Computed values

Crystal, Space group, Case, Theory, Remark, Result
α-quartz SiO2(10-10) with 7.6 vicinal silanols per nm², -, "etch step (*O)3Si(OH) + HF(g) + H2O(g) → (*O)2SiF(OH) + *OH + H2O(g) (HF breaking the Si-O back bond, with H2O as the proton's relay), 1.31 nm² cell", HSE06-D3(BJ)//r2SCAN+rVV10 with a ωB97M-V cluster correction, r2SCAN+rVV10 missed its lab check on barriers; a higher saddle may lie on the way, "Ea (from the adsorbed state) 2.02 eV; saddle-point energy relative to the separated-reactant asymptote 0.75 eV; backward activation energy Ea,b (adsorbed products as reference) 0.90 eV"
HfO₄Zr, "Pc, No. 7", "W(Hf), polar orthorhombic phase, Hf and Zr in alternate (001) planes, charge -2, spin 1, about C1 symmetry, nucleus: O with 1 Hf at 2.10 Å, 1 W at 2.10 Å and 2 Zr at 2.14 to 2.20 Å, 2.1 Å from the atom with the most spin", r2SCAN on HSE06 geometries, this charge is never the stable one; in a test radical the isotropic part was over 25% off the all-electron value, isotropic hyperfine parameter a for ¹⁷O -1.46 MHz; ¹⁷O anisotropic HFCC A_aniso (A∥ = A_iso + 2A_aniso) 1.92 MHz
gaseous MnCp(CO)(SMe2), -, name: carbonyl(cyclopentadienyl)(dimethyl sulfide)manganese, binary-encounter-Bethe (BEB) theory on Hartree-Fock orbitals with an ωB97M-V threshold, not checked against measurements, peak electron-impact total ionization cross section (TICS) 25.2 Å²; electron energy at the ionization cross section maximum 80 eV
gaseous ReCl2, -, name: rhenium dichloride, G0W0@ωB97X-D3(BJ)//ωB97X-D3(BJ), not checked against measurements, "electron binding energy of occupied level 7, numbered downward from the highest with degenerate levels taken together 13.4 eV; electron binding energy of occupied level 8, numbered downward from the highest with degenerate levels taken together 14.0 eV; electron binding energy of occupied level 9, numbered downward from the highest with degenerate levels taken together 14.6 eV; electron binding energy of occupied level 10, numbered downward from the highest with degenerate levels taken together 24.2 eV; electron binding energy of occupied level 11, numbered downward from the highest with degenerate levels taken together 24.7 eV"
amorphous In-Ga oxide (In:Ga = 1:1), -, "Ga atom (bonded to 4 O; to 5 O without the defect; 2.26 Å from the defect) at an O vacancy with one H 2.4 Å away (charge -1; as H on metal; the missing O was bonded to 1 In and 2 Ga; the metals nearest to the vacant site are Ga at 1.3 Å, In at 1.9 Å, Ga at 2.2 Å, Ga at 3.6 Å and In at 3.6 Å)", DFT (r2SCAN), "such values missed their lab check; a learned potential made the glass; metals trap two of the electrons, and in HSE06 such forms are almost never as stable as charge +1; the sign means little, as η is near 1", ⁷¹Ga quadrupole coupling C_Q (eQV_zz/h) -9.5 MHz; electric field gradient asymmetry parameter 0.94
Fe cluster of 2 atoms on β-Si₃N₄(101̄0) carrying 4.5 NH₂/nm² and 4.5 NH/nm², -, "most stable structure located, not reacted with the substrate", rev-vdW-DF2, the same calculation in r2SCAN+rVV10 missed its lab check; may include a change of the surface itself; rests on an intact structure that is metastable against reacting with the surface; the flat form isn't level, binding energy per atom relative to isolated adatoms (positive = bound) 0.97 eV; dissociation energy for loss of one atom as an isolated adatom 1.93 eV
Cl/Ge(110), -, "neutral Pb atom on Ge's site, 1.36 nm² simulation cell", r2SCAN+rVV10, includes the strain of a crowded layer, mean Pb–host bond length with Pb in the top atomic layer 2.68 Å; average bond length between Pb in the second atomic layer and its host neighbors 2.67 Å; mean distance from Pb in the third atomic layer to its bonded host neighbours 2.65 Å; average Pb–host bond length in the fourth layer 2.64 Å; mean distance from lead in the sixth atomic layer to its bonded host neighbours 2.63 Å
"lithium- and titanium-codoped wurtzite GaN, with 8.33% and 16.7% of cation sites occupied, respectively", -, "stress-free, Ga₃₆Ti₈Li₄N₄₈ SQS supercell, one configuration", r2SCAN+rVV10, -, effective coordination of N atoms 3.9; average bond distance of N to its bonded neighbors 1.946 Å
Mn diffusion along the coincidence interface of Cu(001) with TiN(001), -, "13:9 surface unit cells, twist angle 33.7°, in-plane strain in TiN of 1.5% and 1.5%", DFT (PBEsol), the same calculation in r2SCAN missed its lab check; an idealized interface, ΔE_sub of Mn relative to the most stable Mn state there 0.00 eV; excess energy of the Mn_Cu–V_Cu defect complex over the most favorable Mn state there 0.29 eV; Mn interstitial(cy) energy relative to the Mn ground-state configuration there 0.47 eV
monoclinic Ga₂O₃, -, "F(O)-Li(Ga) complex, charge +2, spin 3/2, on the Ga site with 4 O at a mean 1.84 Å and the O site with 4 Ga at a mean 2.01 Å, about Cs symmetry, nucleus: Ga with 6 O at 1.93 to 2.06 Å, 4.4 Å from the atom with the most spin, mean of 2 alike", hybrid DFT (HSE06), the ground state is unsure; the isotropic part lacks core polarization, ⁶⁹Ga isotropic hyperfine coupling -18.5 MHz; ⁶⁹Ga anisotropic hyperfine parameter b (A∥ = a + 2b) -0.19 MHz
clean monoclinic ZrO₂(1̄11) surface, -, "intact adsorbed octafluorocyclobutane, surface coverage 0.75 nm⁻²", r2SCAN on r2SCAN+rVV10 geometries, -, change in vacuum level on adsorption (after minus before) -0.32 eV
Al substitution for Ta at the (101̄2) TB in WC-type TaN, -, 0.69 nm² per solute atom, RPBE, not checked against measurements, "Rice-Wang change in work of separation per solute atom, solute left in its as-cleaved position (negative if embrittling) -0.39 eV"
ligand-exchange pathway from RhHCl₂ + AlH₃ to RhH₂Cl + AlH₂Cl in the gas phase, -, -, r2SCAN-D4//ωB97X-D3(BJ), not checked against measurements, molar reaction enthalpy ΔrH at T = 298 K -115.6 kJ mol⁻¹
the reaction SiCl3N(C(CH3)(NCH(CH3)2))(CH(CH3)2)* → SiCl2N(C(CH3)(NCH(CH3)2))(CH(CH3)2)* + Cl* on Ni/Si-terminated NiSi(010) (axes b < a < c), -, -, harmonic transition-state theory on optB88-vdW//rev-vdW-DF2, "the same calculation in rev-vdW-DF2 missed its lab check on barriers; a lower, chelated state may have been missed", base-10 logarithm of the forward reaction rate constant in s⁻¹ at 200 °C 6.0; base-10 logarithm of the forward reaction rate constant in s⁻¹ at 300 °C 7.1; base-10 logarithm of the forward reaction rate constant in s⁻¹ at 400 °C 7.9
a shorted capacitor of polar (Pca21) Hf0.5Zr0.5O2 (001) between Ti-ended TiN(111) electrodes, -, "8 cation planes thick, ordered alloy, rock-salt TiN strained to fit the film, abrupt single-domain model, polarization counted from cubic fluorite, polarized from bottom to top, with one added O atom between cation planes 6 and 7 from the bottom, one per 79 Å², neutral cell", r2SCAN+rVV10, not checked against measurements; the film became distorted at an interface, closest O–Zr separation for the added O after ionic relaxation 2.11 Å; distance from the added O to the nearest O (after relaxation) 2.35 Å; closest O–Hf separation for the added O after ionic relaxation 2.08 Å
near-interface Ga dangling bond with three As back-bonds at Al₂O₃/In₀.₅Ga₀.₅As(110), -, "1.2 Å into the In0.5Ga0.5As from interface 1, the upper (110) face of In0.5Ga0.5As against Al2O3, total charge 0, reaction: Ga-H → bare Ga + H in a nearby bond", DFT (r2SCAN), one path at one site in one model; the bonds that change differ from those named; an end point may not be fully relaxed; not checked against measurements, forward activation energy 1.43 eV
surface step Ni(CH₂CHCH₂)₂(ads) → Ni(CH₂CHCH₂)(ads) + CH₂CHCH₂(ads) on Al/Ni-terminated NiAl(110) with a preadsorbed C₂H₅ coverage of 5.3 nm⁻², -, periodic surface cell of 0.94 square nanometres, harmonic transition-state theory on RPBE//rev-vdW-DF2, "the layer has a lower arrangement that the search missed; the layer rearranges into a higher form than its reference, and a lower one may exist; may be too fast, as any rise to the separated fragments isn't counted; the reactant is unbound in this method, so this means little", base-10 logarithm of the forward reaction rate constant in s⁻¹ at 200 °C -22.8; base-10 logarithm of the forward reaction rate constant in s⁻¹ at 300 °C -16.7; base-10 logarithm of the forward reaction rate constant in s⁻¹ at 400 °C -12.5
alpha-Al₂O₃, "R3̄c, No. 167", "Ga(Al)-Cuᵢ complex, charge +1, atom: O with 3 Al at 1.85 to 1.98 Å and 1 Ga at 1.87 Å, 1.9 Å from the defect", PBEsol ΔSCF on r2SCAN geometries, such values missed their lab check, ΔEB(O 1s) relative to the perfect crystal 0.49 eV
RhCl adsorbed on the Si-terminated (011) surface of MnP-type RhSi (axes b < a < c) with 7.6 Cl per nm² adsorbed beforehand, -, periodic surface cell of 1.58 square nanometres, rev-vdW-DF2, "the surface itself rearranges; the layer rearranges into a higher form than its reference, and a lower one may exist", net Bader charge of the adsorbate -0.86 e; work-function difference between the surface with and without the adsorbate 0.02 eV; highest harmonic vibrational frequency of the adsorbate 345 cm⁻¹
MoI₄ adsorbed on Mo(110) already carrying 10.7 H adatoms per square nanometre, -, periodic surface cell of 1.12 square nanometres, RPBE//rev-vdW-DF2, the same calculation in rev-vdW-DF2 missed its lab check on clean surfaces; it may split as it lands, Ead (negative = bound) -3.20 eV
clean bixbyite-type Y₂O₃(111), -, "etch step *OH + *OH → *O + H2O(g) (H2O forming from OH and a neighbouring OH; once the site has reacted with 2 HCl), lateral cell size: 1.94 nm²", r2SCAN+rVV10, not checked against measurements; other bonds change too; the initial surface may have a lower form, "reaction energy (to the separated products, at the best site found) 2.98 eV"
monoclinic HfO₂, "P2₁/c, No. 14", "F(O)-Ti(Hf) complex, charge -1, spin 1, on the O site with 3 Hf at a mean 2.08 Å, about C1 symmetry, nucleus: O with 3 Hf at 2.10 to 2.19 Å and 1 Ti at 2.23 Å, 2.23 Å from the atom with the most spin", hybrid DFT (HSE06), "the sign means little, as η is near 1", ¹⁷O quadrupolar coupling constant CQ 0.65 MHz; asymmetry parameter η 0.99
the gas-phase ion-pair formation e⁻ + Cu(OH)(iPr-amd) → Cu(OH)⁻ + iPr-amd⁺ (rearranged) + e⁻, -, "iPr-amd: N,N'-diisopropylacetamidinato", r2SCAN-D4//ωB97X-D3(BJ), not checked against measurements, reaction threshold energy from thermochemistry at 0 K 7.60 eV
zinc-blende SZn, "F4̄3m, No. 216", "Be(Zn), μi = μi(pure element) for every species", rev-vdW-DF2 with HSE06 band edges, not checked against measurements, energy of defect formation with the Fermi level at the gap centre -0.48 eV; most stable charge state with the Fermi level at midgap 0.00 e
aluminum grain boundary diffusion in fcc iridium at the Σ9 (221)[11̄0] symmetric tilt GB, -, -, RPBE, the same calculation in r2SCAN missed its lab check, ΔE for moving the solute from its most stable bulk Ir site to the segregation site (negative = downhill) -0.13 eV
zinc-blende GeSi, -, "P(Si)-V(Si) complex, ordered alloy, total magnetic moment 1 μB for q = 0 and 2 μB for q = -1", DFT (r2SCAN), "the spin is unsure; the same atoms are lower as another defect; from an extrapolated curve; such barriers missed their lab check, and real ones can be far lower", "classical thermal barrier for electron capture from the 1D configuration-coordinate model, starting charge state 0 0.46 eV; classical hole-capture energy barrier from the crossing of the configuration-coordinate curves, initial charge -1 0.58 eV"
bixbyite In₂O₃, "Ia3̄, No. 206", "Mo(In)-N(O) complex, charge +1, spin 1/2, on the In site with 6 O at a mean 2.19 Å, about C1 symmetry, nucleus: In with 6 O at 2.12 to 2.27 Å, 3.37 Å from the atom with the most spin", r2SCAN on HSE06 geometries, -, CQ(¹¹⁵In) 106 MHz; site spin magnetisation (Voronoi-cell integration) 0.010 electrons
amorphous Hf2Si2O5N2, -, "reaction Hf-O + H2 → Hf-H + H-O of one molecule with one Hf-O bond, at one 2.17 Å bond picked as typical, with the attacked Hf bonded to 6 O and 1 N, and the leaving O to 1 Si and 2 Hf at angles of 98° and 121° to the bond", rev-vdW-DF2 on r2SCAN+rVV10 geometries, "barely checked against measurements; a learned potential made the glass; other bonds change too; probably about 0.2 eV too low, to judge by coupled cluster on molecules; the search is unsure in glasses with a metal; the attacked bond doesn't fully break", E(TS) − E(free molecule) − E(empty glass) 1.95 eV
Si₃N₄/Al₀.₂₅Ga₀.₇₅N structure with polar interfaces, -, N atom (bonded to 2 Al at 1.88 to 1.90 Å and 1 Ga at 1.92 Å; 0.0 Å from the defect's centre; 1.0 Å into the Al0.25Ga0.75N from the interface at the N face (000-1) of Al0.25Ga0.75N) at an N dangling bond (backed by two Al and one Ga) (charge 0; spin moment 1 μB; 1.0 Å into the Al0.25Ga0.75N from the interface at the N face (000-1) of Al0.25Ga0.75N) in a stack, hybrid DFT (HSE06), one small model of the interface, q_IAO(N) in the ground state -0.69 e
wurtzite AlN, -, "Ca(Al)-Hf(Al) complex, charge -1, spin 1/2, about C1 symmetry, nucleus: Hf with 5 N at 2.01 to 2.89 Å, part of the defect and with the most spin", r2SCAN on HSE06 geometries, "hardly checked against measurements for such a metal; the orbital term is left out, and may be large; the isotropic part lacks core polarization", isotropic hyperfine coupling constant of ¹⁷⁷Hf 131 MHz; axial part (A∥ − A_iso)/2 of the ¹⁷⁷Hf hyperfine tensor 20.2 MHz
F diffusion along the coincidence interface of Ru(0001) with Si-terminated 3C-SiC(111), -, "4:3 surface unit cells, twist angle 30°, in-plane strain in SiC of 1.4% and 1.4%", DFT (PBEsol), the same calculation in r2SCAN missed its lab check; an idealized interface, energy barrier for interstitial fluorine migration parallel to [21̄1̄0] 0.58 eV; energy barrier for interstitial fluorine migration parallel to [011̄0] 0.58 eV
a Ge dangling bond (backed by three O) with added OH near the interface of GeO2 on Ge(001), -, 3.6 Å into the amorphous GeO2 from interface 2, hybrid DFT (HSE06), one site in one model; shallow levels aren't counted; a lower structure may be missing, thermodynamically stable charge state across the entire band gap of Ge 0.00 e